Calculated properties

Within RPBE, hydrogen impurity at the CSL Σ3 (112)[1-10] symmetric tilt boundary in face-centred cubic iridium (one solute atom per 0.72 nm²) (remark: the same calculation in r2SCAN missed its lab check) is found to have a segregation energy from an interstitial site in bulk Ir (negative if bound) (most stable site) of -0.62 eV.

The reaction O-H* + Ru(tmm)(CO)3 → O-Ru(CO)3(tmm·H)* (Ru(tmm)(CO)3 = tricarbonyl(trimethylenemethane)ruthenium) on amorphous SiO2 with 4.1 OH per nm² (1.45 nm² cell) was studied in ωB97M-V//r²SCAN+rVV10 (remark: r2SCAN+rVV10 missed its lab check on barriers; one patch of a glass that a learned potential made; the reference surface relaxed to a lower form; the slab has a lower form), where its activation barrier (from the adsorbed state) equals 1.02 eV and its transition-state energy (relative to the separated reactants) equals 0.13 eV.

the AbBcA BaCcB → AbBcA CbAaC sliding pathway of bilayer α-In<sub>2</sub>Se<sub>3</sub> with its four-coordinate sides on the outside (under a vertical pressure of 4 GPa, sites lettered from the bottom, anions in capitals) was studied in r²SCAN+rVV10 (remark: not checked against measurements), where its magnitude of the electrostatic potential step across a lone α-In2Se3 layer on this lattice equals 1.364 V.

A surface Hf atom (bonded to 6 O, and to F of the adsorbate; 1.2 Å below the adsorbate-free surface's top heavy atom) beside reacted hexafluoroacetylacetone (enol) (split into C5HF6O2 (on Hf) and H (on O)) on bare, unpassivated (-111) surface of the monoclinic polymorph of HfO<sub>2</sub> (coverage 0.76 per nm²) was studied in r²SCAN on r²SCAN+rVV10 geometries (remark: other products may be lower), where its Bader charge of Hf (ground state) equals 2.65 e and its Bader charge of Hf (with the core hole, counting its charge) equals 2.78 e.

Within rev-vdW-DF2, Ru(10-15) with adsorbed BC is found to have a shortest bond from adsorbate B to surface Ru of 2.10 Å, a shortest bond from adsorbate C to surface Ru of 1.90 Å and a B-C bond length within the adsorbate of 1.47 Å.

Within rev-vdW-DF2, an ordered monolayer of the thiol C4H10S (R-SH → RS* + H*, R = butyl, H* on a surface anion) on bare anatase TiO<sub>2</sub>(101) slab (remark: not checked against measurements; a small difference, which magnifies errors; at one density or more, protons moved, so the layer isn't quite the equation's product) is found to have a reaction energy per added molecule (on going from 2.58 to 3.45 per nm², negative if favourable) of -0.7 eV and a reaction energy per added molecule (on going from 3.45 to 5.17 per nm², negative if favourable) of -1.0 eV.

Within rev-vdW-DF2//r²SCAN+rVV10, the etch step (*Si)2(*SiI)SiI + HI(g) → (*Si)2SiI2 + *SiHI (HI breaking the Si-Si dimer bond) on silicon (100)-(2×1) with a single iodine on each dimer atom (1.18 nm² cell) (remark: r2SCAN+rVV10 missed its lab check on barriers; a lower path may exist; includes the strain of a crowded layer) is found to have an activation barrier (from the adsorbed state) of 2.15 eV, a transition-state energy (relative to the separated reactants) of 1.94 eV, a reverse barrier (from an intermediate) of 1.02 eV and an overall barrier (largest rise from any state to a later one) of 2.15 eV.

Within CCSD(T)//ωB97X-D3(BJ), the gas-phase ion-pair formation e⁻ + EtCpH → C5H5⁻ (SMILES [C]1=CC=CC1) + C2H5⁺ + e⁻ (parent molecule: 1-ethylcyclopentadiene) (remark: not checked against measurements) is found to have a thermochemical threshold energy at 0 K of 11.38 eV.

Within rev-vdW-DF2//r²SCAN+rVV10, the reaction [C2H3O2]* + HfCp(NMe2)3 → NMe2* + [C2H3O2]Hf(C5H5)(NMe2)2* (HfCp(NMe2)3 = (cyclopentadienyl)tris(dimethylamido)hafnium) at a full inhibitor layer of acetic acid (bound by AcOH → C2H3O2* + ½ H2; 7.4 per nm²), less one molecule per cell, on bare W(110) slab (1.48 nm² cell) (remark: not checked against measurements; from a constrained structure, not a true saddle) is found to have a transition-state energy (relative to the separated reactants) of 6.28 eV and an activation barrier (from the adsorbed state) of 6.70 eV.

An O atom (neighbours Ga at 1.82 Å (which has 4 O), Ga at 1.85 Å (3 O), Ga at 2.18 Å (5 O); 2.17 Å from the defect) at an O vacancy holding one H (charge 0; as H on metal; the missing O was bonded to 3 Ga; nearest metals Ga at 2.2 Å, Ga at 2.4 Å, Ga at 2.6 Å, Ga at 3.1 Å and Ga at 3.3 Å) in Ga<sub>2</sub>O<sub>3</sub> in the amorphous phase was studied in HSE06 on r²SCAN geometries (remark: not checked against measurements; a learned potential made the glass; this form is never the stable one in HSE06), where its isotropic ¹⁷O hyperfine coupling equals -48.0 MHz, its principal ¹⁷O hyperfine value (smallest in size) equals -37.3 MHz, its principal ¹⁷O hyperfine value (middle in size) equals -38.2 MHz and its principal ¹⁷O hyperfine value (largest in size) equals -68.4 MHz.

An Y-on-Li substitution in ferroelectric lithium tantalate (R3c) was studied in DD-RSH-CAM, where its emission width at 300 K (hole capture at charge +1) equals 0.65 eV.

Within PBEsol ΔSCF on r²SCAN+rVV10 geometries, an F atom (bonded to W, and to Ni of the surface) of intact adsorbed WF6 on clean NiSi(010) surface (indexed in Pnma with b as the shortest axis) (coverage 0.89 per nm²) (remark: its lab check passed, but had no case like this; the thin slab distorts; the surface is metastable, as it has a lower form; partly dissociated, with a bond stretched by over 18%; at best metastable, as a reacted form is lower) is found to have a core-level F 1s binding energy (from the Fermi level, calibrated to one measured line) of 684.74 eV.

Within rev-vdW-DF2, the decomposition of surface-bound RhCl(PF₃)₂ to surface-bound Rh(PF₃)₂ and Cl on Rh(111) with 10.2 coadsorbed Si atoms per nm² (1.57 nm² cell) (remark: this method missed its lab check on clean surfaces' barriers; no saddle, as the path falls straight to the products) is found to have an energy of the proposed path's top relative to the gas-phase reactant of -3.61 eV.

Within rev-vdW-DF2, Rh_Mo in the outermost atomic layer of Mo(110) (remark: this method missed its lab check on pure metals) is found to have a substitution energy (Rh taken from solid Rh, Mo returned to solid Mo) of -0.42 eV and a segregation energy (from the like site 4.4 Å deep, negative if this site is favored) of -0.96 eV.

Within DLPNO-CCSD(T)/CBS//B3LYP-D4 plus ωB97M-V/SMD solvation, Si–Ge bond cleavage in SiH(OH)<sub>2</sub>-GeH<sub>3</sub> (a cluster model of SiGe) by F⁻ in aqueous solution (3 further explicit waters, etchant at 1 mol/L, associative path) (remark: this method missed its lab check) is found to have a Gibbs energy of the reactant complex relative to the separated reactants (25 °C) of 16.1 kJ/mol, a Gibbs energy of the first transition state relative to the separated reactants (Si-F forms, 25 °C) of 47.4 kJ/mol, a Gibbs energy of the first intermediate relative to the separated reactants (adduct, 25 °C) of 33.6 kJ/mol, a Gibbs energy of the second intermediate relative to the separated reactants (with the bond broken and a new group on the center, 25 °C) of 0.9 kJ/mol, a Gibbs energy of the third transition state relative to the separated reactants (H transfer, 25 °C) of 15.4 kJ/mol and a Gibbs energy of the product complex relative to the separated reactants (25 °C) of -69.4 kJ/mol.

A Pb-on-Al substitution in CuAu-ordered GaAlAs<sub>2</sub> (an ordered alloy) was studied in G0W0@r²SCAN + r²SCAN relaxation energies (remark: spin-orbit coupling matters here, and is left out; a charge may not be stable; not converged with the cell's size; not checked against measurements), where its transition level above valence band (0/-1) equals 1.91 eV.